{"formula": "Sn₃Pb", "sg": "No. 221", "xc": "PBEsol", "remark": "doubtful", "density of states within about 0.4 eV of the Fermi level [states/eV per atom]": 0.471}
{"formula": "Sr₂Pt₂Ga", "sg": "No. 12", "xc": "BEEF-vdW", "density of states within about 0.4 eV of the Fermi level [states/eV per atom]": 0.471}
{"formula": "Mo₂Sn₂PtS₁₀", "sg": "No. 164", "xc": "rev-vdW-DF2", "density of states within about 0.4 eV of the Fermi level [states/eV per atom]": 0.287, "largest spin moment on one atom [μB]": 0.000}
{"formula": "CrRu₂Pb", "sg": "No. 166", "xc": "r2SCAN", "density of states within about 0.4 eV of the Fermi level [states/eV per atom]": 0.412, "highest zone-centre vibration of the computed cell [cm⁻¹]": 228.1, "largest spin moment on one atom [μB]": 2.797}
{"formula": "Co3MoN4", "sg": "Pmn21", "xc": "r²SCAN+rVV10", "density of states within about 0.4 eV of the Fermi level [states/eV per atom]": 0.549}
{"formula": "VMoN₂", "sg": "No. 149", "xc": "PBEsol", "density of states within about 0.4 eV of the Fermi level [states/eV per atom]": 0.458, "shear modulus (Hill average) [GPa]": 230.6, "Young's modulus (Hill average) [GPa]": 571.5, "elastic constant C11 [GPa]": 578.9, "elastic constant C12 [GPa]": 239.3, "elastic constant C13 [GPa]": 208.8}
{"formula": "AlNb₂Mo₂W", "sg": "No. 8", "xc": "LDA", "density of states within about 0.4 eV of the Fermi level [states/eV per atom]": 0.798}
{"formula": "In₄Bi₃Se", "sg": "No. 121", "xc": "r2SCAN", "density of states within about 0.4 eV of the Fermi level [states/eV per atom]": 0.259, "highest zone-centre vibration of the computed cell [cm⁻¹]": 144.9}
{"formula": "Co₃Ge", "sg": "No. 221", "xc": "r2SCAN", "density of states within about 0.4 eV of the Fermi level [states/eV per atom]": 1.083, "spin polarisation near the Fermi level [%]": -58.47, "largest spin moment on one atom [μB]": 1.697}
{"formula": "HfCoV2Ge2", "sg": "I4mm", "xc": "PBEsol", "density of states within about 0.4 eV of the Fermi level [states/eV per atom]": 0.906, "highest zone-centre vibration of the computed cell [cm⁻¹]": 317.2}
{"formula": "Fe2PdAl3", "sg": "P-3m1", "xc": "LDA", "density of states within about 0.4 eV of the Fermi level [states/eV per atom]": 0.799}
{"formula": "RuNiP", "sg": "No. 216", "xc": "LAK", "density of states within about 0.4 eV of the Fermi level [states/eV per atom]": 0.512}
{"formula": "Mg₂Au₂AlGa", "sg": "No. 115", "xc": "BEEF-vdW", "density of states within about 0.4 eV of the Fermi level [states/eV per atom]": 0.394, "highest zone-centre vibration of the computed cell [cm⁻¹]": 252.8, "energy of mixing from MgAuGa and MgAuAl in the F-43m structure [meV/atom]": -1.643}
{"formula": "NbAl₅", "sg": "No. 182", "xc": "MS2", "density of states within about 0.4 eV of the Fermi level [states/eV per atom]": 0.553}
{"formula": "MgLaSc2Pt2", "sg": "C2/m", "xc": "PBEsol", "density of states within about 0.4 eV of the Fermi level [states/eV per atom]": 0.794}
{"formula": "purple plague (AuAl2)", "sg": "Fm-3m", "xc": "LDA", "density of states within about 0.4 eV of the Fermi level [states/eV per atom]": 0.333}